| compound | space group | system | method | remark | result |
|---|---|---|---|---|---|
| SiO2/Si(001) stack (structure 2) | - | added Cl atom (bonded to 1 Si at 2.04 Å; 0.5 Å into the amorphous SiO2 from the interface) at a regular Si-Si bond with added Cl (charge 0; spin moment 1 μB; 1.0 Å into the Si from the interface) in a stack | HSE06 | one small model of the interface; the named bond stays whole, and another breaks | Cl IAO charge (ground state) -0.28 e |
| AlN(10-10), with one NH2 on each top Al and one H on each top N | - | C atom (in C2H3O2, which has no bond to the surface; bonded to 3 H and C) of reacted acetic acid (split into C2H3O2 (with no bond to the surface) and H (on N)), coverage 1.08 per nm² | HSE06 ΔSCF on r²SCAN+rVV10 geometries | its lab check passed, but had no case like this; other products may be lower | BE(C 1s) relative to E_vac of the surface prior to adsorption (single-line experimental calibration) 289.19 eV |
| monoclinic ZrO2 | P21/c | Ge on Zr's site next to Si on Zr's site, charge +1, spin 1/2, about C1 symmetry, nucleus: O with 1 Si at 1.67 Å and 2 Zr at 2.44 to 2.61 Å, 2.14 Å from the atom with the most spin | r²SCAN on HSE06 geometries | - | ¹⁷O C_Q 6.26 MHz; site spin magnetisation (Voronoi-cell integration) 0.385 electrons |
| initially bare Rh(100), after adsorbing 3.5 Br per nm² | - | reaction 1/2 Br2(g) → Br(surface), 1.15 nm² cell | rev-vdW-DF2//r²SCAN+rVV10 | r2SCAN+rVV10 missed its lab check | cumulative average reaction energy up to this coverage, starting from zero -2.42 eV; mean energy change of the reaction on going from 0.9 nm⁻² to this coverage -2.40 eV |
| clean Re(0001) | - | ordered monolayer of the phosphonic acid C6H7O3P (R-PO(OH)2 → RPO3H* + ½ H2, R = phenyl), 4.36 molecules per nm², 2 per cell | rev-vdW-DF2 | not checked against measurements | reaction energy per molecule relative to the uncoated surface and gas-phase molecules (negative = favorable) -2.65 eV; grafting energy per unit area from the vapour onto the ungrafted surface (negative = favourable) -11.5 eV/nm²; bare-substrate work function 5.28 eV |
| CoH(PF3)3 + CH3CH2I → CoH(C2H5)I(PF3)3 (gas phase, oxidative addition) | - | - | ωB97X-D3(BJ) | a species has a lower, rearranged form; the path may end in a higher isomer of the product; a species is a high-lying singlet, not what would really form | entropy change of the reaction at 298 K and 1 bar -212.8 J/(mol K); ZPE correction to ΔH_rxn 9.3 kJ/mol |
| amorphous gallium zinc oxide with an atomic Ga:Zn ratio of 1:5 | - | Zn atom (bonded to 4 O; 3.87 Å from the defect) at an O vacancy (charge 0; the missing O was bonded to 4 Zn; nearest metals Zn at 1.5 Å, Zn at 1.7 Å, Zn at 2.4 Å, Zn at 2.9 Å and Zn at 3.0 Å) | r2SCAN | such values missed their lab check; a learned potential made the glass; includes a lasting rearrangement of the glass | nuclear quadrupole coupling constant C_Q of ⁶⁷Zn -26.5 MHz; quadrupolar asymmetry 0.56 |
| cubic Sc2O3 | Ia-3 | interstitial H, net spin 1 μB at charge 0 and 0 μB at charge -1 | HSE06 | one charge is never the lowest (negative U); such values missed their lab check | lattice relaxation energy in charge state 0, starting from the relaxed structure of charge state -1 1.45 eV; Huang-Rhys parameter for charge state 0, from the relaxed geometry of charge state -1 31; effective phonon energy ħΩ in charge state 0, along the 0/-1 configuration coordinate 42 meV; lattice relaxation energy in charge state -1, starting from the relaxed structure of charge state 0 1.62 eV; Huang-Rhys parameter for charge state -1, from the relaxed geometry of charge state 0 33; effective phonon energy ħΩ in charge state -1, along the 0/-1 configuration coordinate 45 meV |